Calculations on a (0 0 1) slab of B1 RbF (14.4-Å-thick slab) with SCAN yield an IP of 6.07 eV. Calculations on a (1 0 0) slab of tetragonal BaCdPF in P4/nmm, no. 129 (6.4-Å-thick slab) with HSE06@PBE yield an IP of 4.15 eV. With DFT-PBE, we obtain for a (1 1 0) slab of tetragonal MgGeP2 in I-42d, no. 122 (4.1-Å-thick slab) an IP of 5.66 eV. With DFT-PBEsol, we obtain for a (10-10) slab of trigonal Mg2ZnO3 in P-3m1, no. 164 (10.4-Å-thick slab) an IP of 3.98 eV. In the lab, CuSbS2 (Pnma) shows an ionisation energy of 4.98 eV (thermally treated, after in vacuo surface cleaning, residual Na and oxide, XPS). With hybrid DFT (HSE06), we obtain for a (1 0 0) slab of chalcostibite CuSbS2 in Pnma, no. 62 (6.0-Å-thick slab) (remark: doubtful: the step to a band edge, which was taken from another method's bands, may not hold here) an IP of 5.60 eV. With DFT-PBE, we obtain for a (0 0 1) slab of monoclinic MnWO4 in P2/c, no. 13 (7.5-Å-thick slab) an IP of 5.04 eV. Calculations on a (0 1 0) slab of monoclinic Pb3Se2Te in P21/m, no. 11 (8.8-Å-thick slab) with DFT-PBE yield an IP of 4.70 eV. With DFT-PBE, we obtain for a (1 1 0) slab of chalcopyrite CuAlSe2 in I-42d, no. 122 (10.0-Å-thick slab) an IP of 5.33 eV. Calculations on a sheet of CdGeI4 in Pm (3 layers) with PBE+D3(BJ) yield an IP of 5.82 eV. Experiment gives SiO2 (amorphous) an ionisation energy of 9.4 eV. With DFT (r2SCAN), we obtain for a (0 0 1) slab of stishovite (SiO2) in P42/mnm, no. 136 (8.0-Å-thick slab) an IP of 7.12 eV. As measured, the (110) surface of AlSb (F-43m) has an ionisation energy of 5.22 eV (single crystal, (110) face, 2e+17 carriers per cm³, 300 K, p-type, photoemission threshold). With DFT-PBE, we obtain for the (110) surface of AlSb in F-43m (13.2 Å film) an IP of 4.82 eV. With DFT-PBEsol, we obtain for a (10-10) slab of wurtzite MgTe (15.8-Å-thick slab) an IP of 5.88 eV. With DFT (LDA), we obtain for a (11-20) slab of rhombohedral ordered ZnS0.2Se0.4Te0.4 in R3m, no. 160 (8.3-Å-thick slab) an IP of 5.61 eV. With DFT-PBEsol, we obtain for a (1 1 1) slab of vacancy-ordered double perovskite Cs2TeCl6 (18.1-Å-thick slab) an IP of 6.06 eV. Calculations on the (110) surface of rock-salt LaSb in Fm-3m (4.6 Å film) with DFT (r2SCAN) yield an IP of 4.03 eV. Calculations on the (11-20) surface of In2PAs in P3m1 (4.2 Å film) with DFT-PBE yield an IP of 5.35 eV. Calculations on a (0 1 0) slab of orthorhombic CdZn2O3 in Imm2, no. 44 (10.0-Å-thick slab) with DFT-PBEsol yield an IP of 6.17 eV. When PbTe (Fm-3m) is measured, the ionisation energy is 5 eV (photoemission threshold). With HSE06@PBE, we obtain for a (0 0 1) slab of rock-salt PbTe (12.9-Å-thick slab) an IP of 4.81 eV. With DFT-PBEsol, we obtain for a 2D slab of ordered GaSe0.625Te0.25S0.125 an IP of 5.68 eV. Calculations on a 2D slab of ordered PbGe3S1.5Se2.5 with hybrid DFT (HSE06) yield an IP of 5.05 eV. Calculations on a sheet of Hf3ZrSe8 in P2/m (2 layers) with PBE+D3(BJ) yield an IP of 5.45 eV. With LAK, we obtain for a (10-10) slab of hexagonal MgLiP in P-62m, no. 189 (17.0-Å-thick slab) an IP of 4.02 eV. With DFT (r2SCAN), we obtain for a (11-20) slab of rhombohedral InBP2 in R3m, no. 160 (3.6-Å-thick slab) an IP of 5.53 eV. With DFT-PBEsol, we obtain for the (11-20) surface of CdGeN2 in P3m1 (6.6 Å film) an IP of 5.23 eV. With hybrid DFT (HSE06), we obtain for a sheet of MoTe2 an IP of 5.23 eV. Experiment gives CsI (Pm-3m) an ionisation energy of 6.4 eV (photoemission threshold). Calculations on a (1 1 0) slab of CsCl-type CsI (9.9-Å-thick slab) with HSE06@PBE yield an IP of 5.57 eV. Experimentally, AlN (P63mc) has an ionisation energy of 9.5 eV (air-exposed epitaxial film, unchanged after sputter and anneal, synchrotron ARUPS). Calculations on a (1 1 0) slab of zinc-blende AlN (12.4-Å-thick slab) with PBE+D3 yield an IP of 5.61 eV. With PBE+D3(BJ), we obtain for a 2D slab of trigonal PtPBr in P3m1, no. 156 (2L) (remark: doubtful) an IP of 5.41 eV. Calculations on a 2D slab of rhombohedral SbBr3 in R-3, no. 148 (3L) with r²SCAN+D4 yield an IP of 6.91 eV. With HSE03, we obtain for a neutral As vacancy (site 3 of 3) in a sheet of Si2AsP (36-atom cell) (remark: doubtful) an IP of 5.24 eV. Calculations on a (0 0 1) slab of beta-Li2SO4 in P21/c, no. 14 (8.0-Å-thick slab) with HSE06@PBE yield an IP of 8.34 eV. With DFT-PBEsol, we obtain for a (11-20) slab of rhombohedral Li2AuAlAs2 in R3m, no. 160 (4.3-Å-thick slab) an IP of 4.62 eV.